Calculated properties

At the r²SCAN level, Ca on Ga's site next to Li on Ga's site in beta-Ga2O3 in C2/m (in its lowest form at each charge) (remark: not checked against measurements) shows a relaxation volume (charge -2, Fermi level at the valence band top) of 12.6 Å³ and a relaxation volume (charge -2, Fermi level at the conduction band bottom) of -1.8 Å³.
According to r²SCAN, a Si vacancy near the interface of pseudomorphic Si0.75Ge0.25 on Si(001) (3.4 Å into the Si from interface 1) (remark: one site in one model; a nearby site is lower; a lower state of another sort isn't counted; the same calculation in HSE06 missed its lab check) has a transition level above valence band of Si0.75Ge0.25 (0/-1) of 0.27 eV.
According to G0W0@r2SCAN + r2SCAN+rVV10 relaxation energies, P in an interstitial position in Ge$_{4}$SSe$_{3}$ in P$\bar{1}$ (alloy with an ordered atomic arrangement) (remark: a lower state may be missing; a charge may not be stable; not converged with the cell's size; not checked against measurements) has a transition level above valence band (+3/+2) of 0.18 eV.
At the RPBE on r2SCAN geometries level, one impact of a neutral 50 eV Ar atom on Si(100)-(2×1):Br with one Br per dimer Si atom (incident at 30° from the normal, on a line that passes 1.73 Å from Br 2.1 Å above the top and 1.54 Å from Si 1.2 Å below the top, slab at 0 K, at the moment of the greatest force on the projectile) (remark: not checked against measurements; one trajectory, not a mean) shows a potential energy (relative to the slab at rest and the projectile far away) of 23.82 eV.
At the DD-r2SCAN level, Cd on a lattice site in Ge-I (minimum-energy configuration at every charge state) shows a lowest principal value of the elastic dipole (positive if it expands the crystal) (charge 0) of 2.5 eV, a middle principal value of the elastic dipole (positive if it expands the crystal) (charge 0) of 2.5 eV and a highest principal value of the elastic dipole (positive if it expands the crystal) (charge 0) of 10.0 eV.
According to r²SCAN, an O atom (bonded to 1 In and 2 Ga; 3.33 Å from the defect) at an O vacancy (charge 0; the missing O was bonded to 2 In and 1 Ga; nearest metals In at 1.8 Å, Ga at 1.8 Å, In at 2.5 Å, Ga at 3.6 Å and Ga at 3.6 Å) in amorphous In-Ga oxide (In:Ga = 1:2) (remark: not checked against measurements; a learned potential made the glass; with the core hole its sign may differ) has an initial-state O 1s binding-energy shift (relative to its element's mean in the defect-free film) of -0.85 eV and an initial-state O 1s binding-energy shift (relative to the same atom without the defect) of 0.01 eV.
According to r2SCAN molecular dynamics, the recoil ejection of Ru from the surface of ruthenium (0001) (clean starting surface, added oxygen coverage 5.3 nm⁻²) (single MD trajectory, 11.19 eV outward normal recoil of Ru (9 Ru-Ru, 2 Ru-O surface bonds, depth 1.21 Å below the top atom), cell area 0.76 nm², 0 K) has a greatest force pulling the Ru back of 5.02 eV/Å, a rise of the Ru at the greatest force of 0.50 Å, an angle of its flight from the normal (as the Ru comes clear) of 33 degrees, a kinetic energy of its lateral motion (as the Ru comes clear) of 0.18 eV, a kinetic energy of the slab (as the Ru comes clear) of 1.72 eV and a largest displacement in the slab (as the Ru comes clear) of 0.37 Å.
At the PBEsol ΔSCF on r2SCAN+rVV10 geometries level, a surface Al atom (bonded to 5 O, and to O of the adsorbate; 1.9 Å below the adsorbate-free surface's top heavy atom) beside intact adsorbed Si(OEt)4 on a-Al$_{2}$O$_{3}$ (7.2 OH/nm²) (surface concentration Γ = 0.45 nm⁻²) (remark: its lab check passed, but had no case like this; one small patch, and a learned potential made the glass; the surface is metastable, as it has a lower form; its calibration, in a metal, may not carry over) shows a core-level Al 2p3/2 binding energy (from the vacuum level of the adsorbate-free surface, calibrated to one measured line) of 79.67 eV.
According to one-shot HSE06 on r2SCAN+rVV10 orbitals and geometries, an antipolar Pbca Hf$_{0.5}$Zr$_{0.5}$O$_{2}$ (100) slab in vacuum (6 cation layers) (Miller indices referred to a 10.0 × 5.2 × 5.1 Å cell, alternating Hf and Zr planes, 4 H$_{2}$O adsorbed per 27 Å² cell on each surface) (remark: the same calculation in r2SCAN+rVV10 missed its lab check; the bare film is only metastable) has an energy change from the bare film (per H2O taken up, negative if favorable) of -1.026 eV.
At the HSE level, a H–Mg defect pair (H$_\text{i}$–Mg$_\text{Al}$) in wurtzite AlN (charge +1, spin 1/2, about Cs symmetry, nucleus: Al with 4 N at 1.87 to 1.91 Å, 1.91 Å from the atom with the most spin, mean of 2 alike) (remark: the isotropic part lacks core polarization) shows an isotropic ²⁷Al hyperfine coupling a of -25.1 MHz and an axial ²⁷Al hyperfine coupling b (A∥ = a + 2b) of 0.90 MHz.
According to r2SCAN+rVV10, Hf$_{0.75}$Zr$_{0.25}$O$_{2}$:Al (Pca2₁, 6.25% cation-site substitution, 1.56% of O sites vacant for charge balance) (0 GPa, Hf$_{23}$Zr$_{7}$Al$_{2}$O$_{63}$ quasirandom supercell, single configuration) has a volume per cation site of 33.03 Å³ and a mean polar displacement of the anions from their fluorite sites of 0.239 Å.
At the r²SCAN level, a Ti–Si defect pair (Ti$_\text{Si}$–Si$_\text{N}$) in β-N$_{4}$Si$_{3}$ (minimum-energy configuration at every charge state) (remark: not checked against measurements) shows a transition level above valence band (+1/0) of 2.14 eV, a pressure coefficient of the transition level's height above the valence band (+1/0) of -80 meV/GPa and a pressure coefficient of the transition level's depth below the conduction band (+1/0) of 94 meV/GPa.
According to r2SCAN-D4/SMD//B3LYP-D4, aqueous-phase H$_{3}$PO$_{4}$ attack cleaving the Mo–N linkage of the MoO$_{2}$(OH)-NHMoO$_{2}$OH cluster representing an oxidized molybdenum nitride surface (extra explicit waters: 3, etchant: 1 M, path: new group binds to the metal first) (remark: this method missed its lab check; includes the metal's uptake of water; the metal may hold too few waters; forms with a further bridge, which can be much lower, were left out) has a Gibbs energy of the reactant complex relative to the separated reactants (25 °C) of -16.8 kJ/mol, a Gibbs energy of the first transition state relative to the separated reactants (Mo-O forms, 25 °C) of -8.6 kJ/mol, a Gibbs energy of the first intermediate relative to the separated reactants (with the bond whole and a new group other than water on the metal, 25 °C) of -20.6 kJ/mol, a Gibbs energy of the second intermediate relative to the separated reactants (with the bond whole and a new group other than water on the metal, 25 °C) of -50.2 kJ/mol and a Gibbs energy of the product complex relative to the separated reactants (25 °C) of -83.0 kJ/mol.
According to GGA-PBEsol, the band of the Mo-O stretch of O bonded to Mo and Si (mixed with the Si-O stretch of O bonded to Mo and Si; one mode per cell) at the reacting site after the step O-MoCl4* + SiH4 → O-MoHCl3* + SiH3Cl (earlier: MoCl5 binds at O-H and loses Cl as HCl) on α-cristobalite SiO2(101) with 4.9 single silanols per nm² (1.6 nm² cell) (remark: the product may have lower forms) has a mean length of the stretching bonds of 1.787 Å.
According to HSE, Ca hopping between interstitial positions in cubic O$_{3}$Sc$_{2}$ (path: the lowest for long-range travel, charge +2) (remark: not checked against measurements) has a migration barrier of 2.23 eV, a migration volume (positive if pressure raises the barrier) of 5.6 Å³, a slope of the migration barrier with tensile biaxial strain in the (001) plane (minimum over orientations) of -191 meV/%, a slope of the migration barrier with tensile biaxial strain in the (001) plane (maximum over orientations) of 10 meV/%, a slope of the migration barrier with tensile strain under uniaxial stress along [110] (minimum over orientations) of -154 meV/% and a slope of the migration barrier with tensile strain under uniaxial stress along [110] (maximum over orientations) of 64 meV/%.
According to r2SCAN on HSE06 geometries, a C–B defect pair (C$_\text{N}$–B$_\text{Si}$) in N$_{2}$OSi$_{2}$ in Cmc2$_{1}$ (charge -1, spin 1/2, about C1 symmetry, nucleus: O with 1 B at 1.49 Å and 1 Si at 1.59 Å, 2.56 Å from the atom with the most spin) (remark: in a test radical the isotropic part was over 25% off the all-electron value) has an isotropic ¹⁷O hyperfine coupling a of -15.1 MHz and an axial ¹⁷O hyperfine coupling b (A∥ = a + 2b) of -5.09 MHz.
According to r²SCAN, an O atom (bonded to 1 In and 2 Zn; 3.70 Å from the defect) at an O vacancy holding one H (charge -1; as H on metal; the missing O was bonded to 2 In and 2 Zn; nearest metals Zn at 1.9 Å, In at 1.9 Å, Zn at 2.4 Å, In at 2.6 Å and Zn at 3.0 Å) in amorphous indium-zinc oxide (1:2 In:Zn) (remark: such values missed their lab check; a learned potential made the glass; it may ionize in a larger cell; metals trap two of the electrons, and in HSE06 such forms are almost never as stable as charge +1) has a quadrupole coupling C_Q of ¹⁷O of -2.36 MHz and a field-gradient asymmetry η of 0.77.
According to PBEsol on r2SCAN geometries, a single interstitial In atom in a-Ta$_{4}$N$_{5}$ (optimized from starting points in the largest free-volume pockets, avg. over sites) (remark: the same calculation in r2SCAN missed its lab check; a learned potential made the glass; other atoms move most in some hops; an estimate, as the glass settled further at some sites; single hops understate the barrier to diffusion) has a solution energy at the easiest hop's saddle (against bulk In) of 3.02 eV.
According to r²SCAN, Os on In's site in bixbyite In2O3 in Ia-3 (on the In site with 6 O neighbours at a mean 2.19 Å, net spin 2 μB at charge +3 and 3 μB at charge +2, in a metastable form at charge +2) (remark: the host also self-traps holes; such barriers missed their lab check, and real ones can be far lower) has a classical capture barrier from the configuration-coordinate curves (hole capture at charge +2) of 0.03 eV and a Marcus capture barrier (hole capture at charge +2) of 0.04 eV.
According to LDA on PBEsol geometries, randomly distributed substitutional Mo on Ta sites in CTa in Fm$\bar{3}$m (12.0 defects per 100 lattice sites, i.e. 24% of the Ta sublattice) has a density of states at the Fermi level of 0.31 states/(eV atom).
According to PBE0-D3(BJ) on r2SCAN+rVV10 geometries, the reaction Ge-Se + HF → Ge-F + H-Se of one molecule with one Ge-Se bond in amorphous GeSe (at one 2.4 Å bond picked as typical, with the attacked Ge bonded to 2 Se and 2 Ge, and the leaving Se to 2 Ge at an angle of 96° to the bond) (remark: barely checked against measurements; a learned potential made the glass; probably about 0.2 eV too low, to judge by coupled cluster on molecules; the attacked bond doesn't fully break) has a transition-state energy (relative to the free gas and the empty glass) of 1.31 eV and an activation barrier (from the molecule's lowest state beside the bond) of 1.61 eV.
At the LAK on r2SCAN geometries level, an In atom (bonded to 6 O at 2.11 to 2.38 Å) (the lower in coupling of 2 such) in amorphous oxide with a metal composition of In:Ga:Zn = 1:2:1 (non-defective cell, melt-quench realization 7) (remark: such values missed their lab check, which had only other elements; a learned potential made the glass) shows a quadrupole coupling C_Q of ¹¹⁵In of 138 MHz.
According to r2SCAN+rVV10, a Cl atom (bonded to Cl) of intact adsorbed Cl2 on GaN(10$\bar{1}$0) (clean surface) (surface concentration Γ = 1.01 nm⁻²) (remark: at best metastable, as a reacted form is lower) has a bond length Cl-Cl of 2.21 Å and a height above the adsorbate-free surface's top heavy atom of 3.8 Å.
At the LDA + Landauer transport level, Co at the Σ5 (001) twist grain boundary in fcc Ir (substituting for Ir, 1.35 solute atoms per nm²) (remark: the same calculation in r2SCAN missed its lab check on pure metals' clean boundaries; what a magnetic solute adds depends strongly on the functional; the functionals differ on the solute's moment; may not be converged) shows a specific resistance added to the clean boundary's of 0.014 fΩ m², a specific resistance of 0.612 fΩ m², a mean electron reflection probability of 55.6 % and a Landauer conductance per area of 0.9096 ×10¹⁵ S/m².
At the r2SCAN molecular dynamics level, the recoil ejection of P from the surface of bare InP(110) (kick 25° from the outward normal at a random open azimuth to the P atom, which has 3 P-In bonds to the surface and lies 0.01 Å below the highest atom, 1.47 nm² cell at 0 K, one trajectory after a recoil of 7.278 eV) shows a kinetic energy of the P along the normal (at 9.49 fs) of 5.31 eV, a kinetic energy of the P along the normal (at 18.42 fs) of 4.15 eV, a kinetic energy of the P along the normal (at 28.58 fs) of 2.91 eV, a kinetic energy of the P along the normal (at 42.19 fs) of 1.93 eV, a kinetic energy of the P along the normal (at 57.36 fs) of 1.22 eV and a kinetic energy of the P along the normal (at 79.19 fs) of 0.62 eV.
At the HSE06 ΔSCF on r2SCAN geometries level, an O atom (neighbours Zn at 1.89 Å (which has 4 O), Zn at 1.91 Å (4 O), In at 2.13 Å (6 O)) in amorphous oxide with a metal composition of In:Ga:Zn = 1:1:2 (non-defective cell, melt-quench realization 8) (remark: not checked against measurements; a learned potential made the glass) shows a core-level O 1s binding-energy shift (relative to its element's mean in the defect-free film) of -0.60 eV.
According to TASK on r2SCAN geometries, GaAlAs2 (P-4m2) with Te on 3.12% of the As sites (6.8×10²⁰ cm⁻³) (ordered alloy, periodic array of neutral dopants, at the undoped r2SCAN lattice, no spin-orbit coupling) (remark: not checked against measurements) has a Fermi level above the conduction band edge (undoped host with as many electrons in rigid bands) of 0.464 eV and a density of states at the Fermi level (undoped host with as many electrons in rigid bands) of 4.3e+21 per eV per cm³.
According to r2SCAN+rVV10, the reaction B-O + H2S → B-SH + H-O of one molecule with one B-O bond in borophosphosilicate glass with three B and two P to 14 Si (modelled as Si28B6P4O75) (at one 1.38 Å bond picked as typical, with the attacked B bonded to 3 O, and the leaving O to 1 B and 1 P at an angle of 142° to the bond, with the molecule beside it, before it reacts) (remark: the glass is a bond-switching model) has a Bader charge of the attacked B of 2.43 e, a Bader charge of the leaving O of -1.59 e, a Bader charge of the molecule's S of 0.09 e and a Bader charge of the transferred H of -0.03 e.
According to HSE06 (partly with r2SCAN force constants) + T-matrix and Boltzmann transport, a Gd-for-In substitution in ZB AsIn (uncharged) (remark: the same calculation in r2SCAN missed its lab check) has a lattice thermal conductivity at 300 K (1e17 defects/cm³) of 27.2 W/(m K), a lattice thermal conductivity at 300 K (1e18 defects/cm³) of 26.5 W/(m K), a lattice thermal conductivity at 300 K (1e19 defects/cm³) of 22.2 W/(m K), a lattice thermal conductivity at 300 K (1e20 defects/cm³) of 13.7 W/(m K) and a lattice thermal conductivity at 300 K (1e21 defects/cm³) of 6.72 W/(m K).
According to HSE, C on Si's site near the interface of nitrided SiO2 on the polar faces of 4H-SiC (0.9 Å into the amorphous SiO2 from interface 2, the C face, (000-1), of 4H-SiC against nitrided SiO2, at a site bonded to 1 C + 3 O) (remark: one site in one model; one charge is only metastable; includes a wider rearrangement of the stack; its depth differs with its charge; this method missed its lab check) has a transition level above valence band of amorphous SiO2 (0/-1) of 6.77 eV, a transition level below conduction band of amorphous SiO2 (0/-1) of 0.70 eV, a transition level above valence band of 4H-SiC (0/-2) of 3.49 eV, a transition level below conduction band of 4H-SiC (0/-2) of -0.36 eV, a transition level above valence band of amorphous SiO2 (0/-2) of 5.77 eV and a transition level below conduction band of amorphous SiO2 (0/-2) of 1.71 eV.
At the PBEsol on HSE06 geometries level, Lu on Hf's site next to Sn on Hf's site in monoclinic HfO2 in P21/c (charge 0, spin 1/2, about C1 symmetry, nucleus: Sn with 6 O at 2.00 to 2.13 Å, part of the defect, 2.68 Å from the atom with the most spin) (remark: the isotropic part lacks core polarization) shows an isotropic ¹¹⁹Sn hyperfine coupling a of 85.0 MHz and an axial ¹¹⁹Sn hyperfine coupling b (A∥ = a + 2b) of 3.32 MHz.
At the r²SCAN level, an O atom (bonded to 4 Ga; to 3 Ga without the defect; 2.82 Å from the defect) at interstitial H (charge -1; as H on metal; nearest metals Ga at 1.6 Å, Zn at 2.0 Å, Ga at 3.1 Å, Zn at 3.1 Å and Zn at 3.2 Å) in amorphous Ga-Zn oxide (Ga:Zn = 5:1) (remark: such values missed their lab check; a learned potential made the glass; usually not the lowest form at this charge; includes a lasting rearrangement of the glass) shows a quadrupole coupling C_Q of ¹⁷O of 2.32 MHz and a field-gradient asymmetry η of 0.38.